First-principles data

Q: What does RPBE give for CoPdFeMn (#99)?
A: The density of states within about 0.2 eV of the Fermi level is 0.793 states/eV per atom, the mean Fermi velocity is 2.788 10⁵ m/s, the spin polarisation near the Fermi level is -62.04 % and the largest spin moment on one atom is 3.654 μB.

Task: estimate the LDA result for SnZrSr₂O₆ (#124) (remark: doubtful: it includes the strain energy of another functional's geometry).
Answer: energy relative to the I4/m order 8.016 meV/atom

Task: estimate the SevenNet-l3i5 (machine-learned potential) result for LaB12Si (P4/mmm) (remark: without LO-TO splitting).
Answer: highest zone-center phonon 1236 cm⁻¹

Task: estimate the PBEsol result for TaTiC₂ (#166) (-0.5% biaxial strain parallel to (0001)).
Answer: strain normal to the (0001) plane 0.327 %